First-principles data

MACE-MPA-0 (machine-learned potential) gives ZnNiY₂ in #123 a volume of 21.1 Å³ per atom. r²SCAN-L gives AuAgRh₂Hf₈ in #139 (-3% biaxial strain parallel to (110)) a density of states within about 0.4 eV of the Fermi level of 0.600 states/eV per atom, an energy relative to the unstrained cell of 25.57 meV/atom and a mean in-plane stress, positive in tension of -6.746 GPa. PBEsol+D3(BJ) predicts that Ag2In in Immm (remark: doubtful) has a mean Fermi velocity of 11.95 10⁵ m/s. LDA predicts that GaBP₂ in #160 (remark: doubtful: the gap is so narrow that the bands may be inverted) has a hole mass (harmonic mean over directions) of 0.261 m_e.